First-principles data

| formula | case | functional | remark | result |
|---|---|---|---|---|
| Si on the Ti sublattice at the (131) twin in C54 TiSi2 | solute loading 1.37 atoms nm⁻², a the shortest axis, c the longest | r2SCAN | - | shortest Si-Si distance 2.46 Å; shortest Si-Ti distance 2.75 Å; Bader charge of the Si solute -0.19 e; expansion normal to the boundary, relative to the clean one 0.02 Å |
| TS of the ligand exchange MoO2F2(g) + SiH2Cl2(g) → MoH(O)2F(g) + SiHCl2F(g) | along the singlet reaction coordinate | ωB97X-D3(BJ) | - | Mo-F distance (breaking bond) 2.09 Å; Mo-F Mayer bond order (breaking bond) 0.34; Si-H distance (breaking bond) 1.59 Å; Si-H Mayer bond order (breaking bond) 0.57; Mo-H distance (forming bond) 1.90 Å; Mo-H Mayer bond order (forming bond) 0.36 |
| bare W(110) slab | inhibitor layer of phenylphosphonic acid (bound by PhPO3H2 → PC6H6O3* + ½ H2), in-plane cell area 1.48 nm² | optB88-vdW//r2SCAN+rVV10 | r2SCAN+rVV10 missed its lab check on layers' densities and losses | reaction energy per added molecule (from 0 to 0.7 per nm²) -4.61 eV; reaction energy per added molecule (from 0.7 to 1.3 per nm²) -4.72 eV; reaction energy per added molecule (from 1.3 to 2 per nm²) -4.31 eV; reaction energy per added molecule (from 2 to 2.7 per nm²) -1.66 eV |
| uncovered monoclinic HfO2 (001) | etch step HBr(g) → Br (on 2 Hf) + H (on 1 O) (HBr splitting its H-Br bond, starting over Hf and O), 1.06 nm² slab cell | RPBE//r2SCAN+rVV10 | not checked against measurements; other bonds change too; the surface is metastable, as it has a lower form | energy of the same dissociation (from the separated reactants to its lowest product found, which may be bonded otherwise than in the equation) -2.01 eV |
| α-AlF3 (01-12) surface with one additional AlF3 unit on it | reaction Al* + 3 F* + 2 PMe3(g) → AlF3(PMe3)2(g) at the added Al atom (originally bonded to 5 F), 1.92 nm² slab cell | ωB97M-V//r2SCAN+rVV10 | not checked against measurements | overall reaction energy per atom removed 1.20 eV |
| product complex of the gas-phase ligand exchange MoO2(acac)2 + AlH3 → MoH(O)2(acac) + AlH2(acac) | singlet; acac: acetylacetonate | ωB97M-V//ωB97X-D3(BJ) (ωB97X-V for some structures) | not checked against measurements | enthalpy at 298 K relative to the separated reactants -216.2 kJ/mol |
| the gas-phase reaction Al(CH3CH(CH3)O)(CH3)2 + Si(OCH3)(OSiH3)3 → Al(OSi(OSiH3)3)(CH3)2 + CH3CH(CH3)OCH3 | second reactant: a molecular model of a methoxy group; surface modeled: silica | ωB97X-D3(BJ) | the new group bends back onto the metal, which a surface may not allow | reaction entropy at 298 K and 1 bar -48.8 J/(mol K); zero-point contribution to the reaction enthalpy 4.6 kJ/mol |
| amorphous Al2O3 with 7.2 OH per nm² | H2O adsorbed on a full inhibitor layer of ethanol (bound by EtOH + OH* → C2H5O* + H2O; 5.4 per nm²), 1.11 nm² cell | transition-state theory on HSE06-D3(BJ)//r2SCAN+rVV10 | r2SCAN+rVV10 missed its lab check on layers' densities and losses; one patch of a glass that a learned potential made; the reference surface relaxed to a lower form; the slab has a lower form | Arrhenius activation energy of molecular desorption (250 °C) 0.63 eV; log10 of the rate constant of molecular desorption in s⁻¹ (150 °C) 8.6; log10 of the rate constant of molecular desorption in s⁻¹ (250 °C) 10.0; log10 of the rate constant of molecular desorption in s⁻¹ (350 °C) 11.0; log10 of the rate constant of molecular desorption in s⁻¹ (450 °C) 11.7 |